Ti2KN3 (space group Cmc2_1, #36) | r2SCAN | heat of formation: -1.4 eV per atom
AlInO3 (space group P6_3/mmc, #194) | DD-r2SCANH with spin-orbit coupling | lowest direct band-to-band transition energy minus band gap in DD-r2SCANH: 0.32 eV
LiAl5Sb4Te2 (space group C2) | HSE06 | calculated direct gap E_g^dir: 1.99 eV
Ge3SbTe5 (space group P3m1, #156) | r2SCAN+rVV10 | volumetric mass density: 6.31 g/cm3 | E_hull (compound itself excluded from the hull): 30 meV/atom | cohesive energy: 3.12 eV per atom | density of states at the Fermi level: 0.43 per eV per atom
SnCd2PbAg4S8 (space group P-4, #81) | r2SCAN+rVV10 | volumetric mass density: 5.23 g/cm3 | E_hull (compound itself excluded from the hull): 61 meV/atom | cohesive energy: 3.28 eV per atom
AlTa3N (space group Cmcm, #63) | r2SCAN | heat of formation: -0.7 eV per atom
Re4W3Ta2Ti (space group R-3m, #166) | r2SCAN | magnetization M: 0.0 Bohr magnetons per atom
Li25K4 (space group I-43m, #217), face: (1 0 0) | r2SCAN (remark: with most of the surface rearranged) | weighted surface energy of the Wulff shape: 0.29 J/m^2 | equilibrium crystal shape (ECS) flatness: 1 | elongation of the equilibrium morphology: 1 | ECS sphericity: 0.98 | nanoparticle formation energy (size 5 nm): 0.160 eV per atom | area fraction of {100} facets in the Wulff shape: 20 %
Ir2Hf2La (space group I4/mmm, #139) | r2SCAN | mean energy for a set of vacant lattice sites: 2.89 eV
(1-30)-oriented Zn2Ag13 surface (space group P-1, #2) | r2SCAN | work function φ: 4.3 eV
ScK2Te2 (space group P-3m1, #164) | r2SCAN+rVV10 | bulk modulus K: 17 GPa
LiZr3Pd2N (space group Pmma) | r2SCAN | volumetric mass density: 7.20 g/cm3 | E_hull (compound itself excluded from the hull): 146 meV/atom | cohesive energy: 5.34 eV per atom | density of states at the Fermi level: 0.73 per eV per atom